Computed values

Compound	Case	Method	Remark	Mean energy of the majority-spin Ta d level in the conduction band (above the valence band edge) [eV]	Bottom of the majority-spin Ta d level in the conduction band (above the valence band edge) [eV]	Top of the majority-spin Ta d level in the conduction band (above the valence band edge) [eV]	Filling of the majority-spin Ta d level in the conduction band [%]	Share on Ta of the majority-spin Ta d level in the conduction band [%]
β-Ga2O3 (C2/m) with Ta on 1.67% of the Ga sites (6.3×10²⁰ cm⁻³)	periodic array of neutral dopants, site beside 6 O, at the undoped r2SCAN lattice, no spin-orbit coupling	TASK on r2SCAN geometries	not checked against measurements	5.14	5.11	5.16	0.0	76